Calculated properties

## (100) MoP₂ surface (Cmc2₁, #36), 9.4 Å thick film
LDA results
E_vac − EF: 4.4 eV

## ScCr2Te4 (C2/m)
r2SCAN results
V/N: 27 Å^3/atom

## (001) CaMgGe surface (Pnma, #62), 4.1 Å thick film
HSEsol+SOC results
conduction band minimum below the vacuum level: 2.1 eV

## Ti₅Se₄ (I4/m, #87), phosphorus-for-selenium substitution, substituted fraction x = 1/12
LDA results
remark: doubtful: it includes the strain energy of another functional's geometry
substitution energy E_sub: 0.3 eV

## tetragonal BaTiO3 (P4mm), W substituting for Ti, 1 in 8
PBEsol results
substitution energy E_sub: 3.1 eV

## Zr4AlFe15Au4 (R3m)
HSE06 results
average DOS within approximately ±0.4 eV of the Fermi level: 0.431 states/eV per atom
spin polarisation near the Fermi level: -22.43 %
largest atomic spin magnetic moment: 3.030 μB

## Ba₂ZnNAs (P2₁/m, #11), neutral nitrogen self-interstitial, 30-atom simulation cell
r2SCAN results
calculated largest energy gap near the Fermi level: 0.625 eV
calculated energy gap between occupied and unoccupied states: 0.625 eV

## (010) TiWO₅ surface (Cm, #8), 7.6 Å thick film
HISS results
VBM depth below vacuum: 8.7 eV

## Ti₃NbAl₆Pt₆ (Pmm2, #25)
r2SCAN+D3(BJ) results
average DOS within approximately ±0.4 eV of the Fermi level: 0.581 states/eV per atom
enthalpy of mixing ΔH_mix from the Pmmn end members Nb₂Al₃Pt₃ and Ti₂Al₃Pt₃: -13.78 meV per atom

## Ti₅SiO₁₂ (P1, #1)
r2SCAN results
remark: doubtful: it includes the strain energy of another functional's geometry
enthalpy of mixing ΔH_mix from the C2/c end members SiO₂ and TiO₂: 4.815 meV per atom

## (100) In₂S₃ surface (P2₁/m, #11), 12.4 Å thick film
WC results
conduction band minimum below the vacuum level: 5.7 eV

## Cr₅MnSi₂ (P4̄m2, #115), neutral silicon on the chromium site (site 2 of 2), 32-atom simulation cell
r2SCAN results
average outward displacement of the defect's nearest neighbors: 0.005 Å
largest displacement of a host atom: 0.024 Å

## (010) SrNiF₄ surface (Cmc2₁, #36), 21.5 Å thick film
PBEsol results
remark: not the ground state
magnetic moment per atom: 0.3 Bohr magnetons per atom

## Zr4Co (Ibam)
PET-OMat-S (machine-learned potential) results
Voigt–Reuss–Hill shear modulus: 25.31 GPa
VRH Young's modulus: 69.62 GPa
Poisson's ratio (Voigt–Reuss–Hill average): 0.375
isotropic aggregate VP: 4.311 km/s
speed of sound (shear waves, polycrystal): 1.928 km/s
θD^el: 236.0 K

## FeNiTe (P3̄m1, #164)
LDA results
V/N: 16 Å^3/atom

## La2Mo2C3 (C2/m), (010) surface, 6.9 Å film
PET-MAD-S 1.6 (machine-learned potential) results
γ_surf: 1.7 J/m^2

## WO₃ (P2₁2₁2₁, #19), molybdenum-for-tungsten substitution, substituted fraction x = 1/8
HSE06 results
remark: doubtful: the cell isn't fully relaxed
substitution energy E_sub: 1.0 eV

## β-Nb₂C, bismuth-for-niobium substitution, substituted fraction x = 1/18
r2SCAN results
unit cell dimension a: 5.480 Å
unit-cell edge length c: 4.965 Å
average distance from the dopant site to its 3 nearest neighbors: 2.484 Å
relative change in volume per atom: 1.911 %

## RhCuAl2 (Fm-3m), neutral Al vacancy, 32-atom cell
r2SCAN results
average DOS within approximately ±0.4 eV of the Fermi level: 0.348 states/eV per atom

## InAl₂GaP₃As (Pm, #6)
MS2 results
effective mass of electrons: 0.33 m_e

## SnGe8Si3 (Pmm2), neutral Ge vacancy (site 6 of 8), 24-atom cell, from the pure elements
SOGGA11 results
formation energy E_f: 1.1 eV

## La₄InCl₅ (P1̄, #2), selenium-for-chlorine substitution (site 2 of 3), substituted fraction x = 1/20
r2SCAN results
average DOS within approximately ±0.4 eV of the Fermi level: 0.469 states/eV per atom

## (100) Pb₃SeTe₂ surface (Pmmn, #59), 6.7 Å thick film
r2SCAN results
average nearest-neighbor distance: 3.074 Å
geometric slab thickness excluding atomic radii: 4.620 Å
shortest nearest-neighbor distance: 2.941 Å

## orthorhombic ZnSiN₂ (Pna2₁, #33), gold-for-silicon substitution, substituted fraction x = 1/8
r2SCAN results
total spin magnetic moment of the cell: 3 μB
largest atomic spin magnetic moment: 0.658 μB

## (110) HfTi₂AlN surface (Cmcm, #63), 8.9 Å thick film
r2SCAN+SOC results
remark: doubtful: it includes the strain energy of another functional's geometry
γ_surf: 2.4 J/m^2

## Fe2Co5Ge (Pbam), (100) surface, 9.7 Å film
PBEsol results
magnetic moment per atom: 1.5 Bohr magnetons per atom

## SbTe (P3̄m1, #164), rhenium-for-antimony substitution (site 2 of 3), substituted fraction x = 1/18
optPBE-vdW results
remark: doubtful
total spin magnetic moment of the cell: 0.244 μB
largest atomic spin magnetic moment: 0.118 μB

## Ca₅Ir₃S₁₂ (P6̄2m, #189)
PBEsol results
formation enthalpy: -1.1 eV/atom

## (110) SrCaZnAs₂ surface (Cmc2₁, #36), 8.2 Å thick film
LDA results
VBM depth below vacuum: 3.5 eV

## ZnAlAsS (R3m), (11-20) surface, 3.9 Å film
HSE06 results
calculated direct gap Eg,dir: 3.476 eV

## Y₅Pd₄In (P4/mmm, #123), lanthanum-for-yttrium substitution (14-fold site), substituted fraction x = 1/20
PET-MAD-S 1.6 (machine-learned potential) results
substitution energy E_sub: 0.3 eV

## (101̄0) Hf₂Si surface (P6̄2m, #189), 6.3 Å thick film
r2SCAN results
calculated VBM–CBM gap: 0.0 eV